silanol-terminated SiO2 (α-cristobalite, (101) face) with 4.9 single ≡Si–OH sites per nm², O atom (in Cl3H3HfO4Ta; bonded to H, Ta and Hf) of the adsorbed product of the step Ta-O-H* + HfCl4 → Ta-O-HfCl3* + HCl (earlier: TaCl5 binds at O-H and loses Cl as HCl, then H2O replaces the grafted group's Cl with OH, releasing HCl (four times)), 0.61 nm⁻² coverage / r2SCAN ΔSCF on r2SCAN+rVV10 geometries (remark: its lab check passed, but had no case like this; the product may have lower forms) / BE(O 1s) relative to E_vac of the surface prior to adsorption (single-line experimental calibration) 538.25 eV / O 1s CLS relative to the substrate component 0.28 eV / initial-state component of the O 1s binding energy shift with respect to the substrate line 0.50 eV / final-state component of the O 1s CLS (referenced to the substrate line) -0.22 eV
hydroxylated (0001) surface of α-Al2O3 with a bridging OH density of 15.3 nm⁻², surface O atom (bonded to 2 Al, and to Hf of the adsorbate; level with the adsorbate-free surface's top heavy atom; one of 2 alike) beside the adsorbed product of the step O-H* + O-Hf(NEtMe)3* → (O)2Hf(NEtMe)2* + HNEtMe (earlier: Hf(NEtMe)4 binds at O-H and loses NEtMe as HNEtMe), 0.73 nm⁻² coverage / r2SCAN ΔSCF on r2SCAN+rVV10 geometries (remark: its lab check passed, but had no case like this; the product may have lower forms) / BE(O 1s) relative to E_vac of the surface prior to adsorption (single-line experimental calibration) 534.10 eV / O 1s CLS relative to the substrate component -0.14 eV / initial-state component of the O 1s binding energy shift with respect to the substrate line 0.01 eV / final-state component of the O 1s CLS (referenced to the substrate line) -0.15 eV
hydroxylated rutile SnO2(110), with 4.7 terminal OH and 4.7 bridging OH per nm², surface O atom (bonded to Sn, and to Hf of the adsorbate; level with the adsorbate-free surface's top heavy atom) beside the adsorbed product of the step O-H* + HfCl4 → O-HfCl3* + HCl, coverage 0.78 per nm² / PBEsol ΔSCF on r2SCAN+rVV10 geometries (remark: its lab check passed, but had no case like this; the product may have lower forms) / BE(O 1s) relative to E_vac of the surface prior to adsorption (single-line experimental calibration) 535.22 eV / O 1s CLS relative to the substrate component -0.72 eV
bare monoclinic HfO2(-111), surface O atom (bonded to N of the adsorbate; 2.2 Å above the adsorbate-free surface's top heavy atom) beside reacted NF3 (split into NO (with O from the slab, with no bond to the surface) and 3 × F (on Hf)), coverage 0.76 per nm² / HSE06 ΔSCF on r2SCAN+rVV10 geometries (remark: its lab check passed, but had no case like this; other products may be lower; less sure, as electrons probably drifted into a level that the hole pulls down) / BE(O 1s) relative to E_vac of the surface prior to adsorption (single-line experimental calibration) 542.08 eV / O 1s CLS relative to the substrate component 6.59 eV
(2×2)-O/Ru(0001) (0.25 ML, hcp hollow), O atom (in ClMoO2; bonded to Mo) of the adsorbed product of the step MoO2Cl2 → MoO2Cl* + Cl*, 0.99 nm⁻² coverage / PBEsol ΔSCF on r2SCAN+rVV10 geometries (remark: its lab check passed, but had no case like this; the product may have lower forms) / O 1s BE (vs. EF, one-point calibration to experiment) 529.81 eV
hydroxyl-terminated wurtzite ZnO(0001) with bridging OH at a surface density of 5.6 nm⁻², O atom (in C2H5O3Zn; bonded to C and O) of the adsorbed product of the step O-ZnEt* + O3 → O-Zn(OOOEt)* (earlier: ZnEt2 binds at O-H and loses Et as C2H6), 0.92 nm⁻² coverage / HSE06 ΔSCF on r2SCAN+rVV10 geometries (remark: its lab check passed, but had no case like this; the slab has an unscreened polarization field; the slab's own field lowers the top's lines by roughly 0.2 eV against the substrate's; the product may have lower forms; less sure, as electrons probably drifted into a level that the hole pulls down) / BE(O 1s) relative to E_vac of the surface prior to adsorption (single-line experimental calibration) 536.52 eV / O 1s CLS relative to the substrate component 3.40 eV
fluorinated monoclinic ZrO2(001), with 7.5 bridging F per nm², surface O atom (bonded to 2 Zr; 0.2 Å below the surface's top heavy atom; one of 4 alike) / HSE06 ΔSCF on r2SCAN+rVV10 geometries (remark: its lab check passed, but had no case like this) / O 1s binding energy (referenced to the vacuum level, calibrated to one measured line) 535.61 eV / O 1s CLS relative to the substrate component -0.57 eV
bare Mo(110) slab, O atom (bonded to H and C, and to 2 Mo of the surface) of intact adsorbed iPrOH, 0.89 nm⁻² coverage / r2SCAN ΔSCF on r2SCAN+rVV10 geometries / O 1s BE (vs. EF, one-point calibration to experiment) 533.73 eV
bare amorphous InGaZnO4, O atom (bonded to H and C, and to Ga of the surface; donating an H bond to O) of intact adsorbed hexafluoroacetylacetone (enol), coverage 0.86 per nm² / PBEsol ΔSCF on r2SCAN+rVV10 geometries (remark: its lab check passed, but had no case like this; one small patch, and a learned potential made the glass; at best metastable, as a reacted form is lower; a bond of the surface opens) / BE(O 1s) relative to E_vac of the surface prior to adsorption (single-line experimental calibration) 538.95 eV / O 1s CLS relative to the substrate component 2.87 eV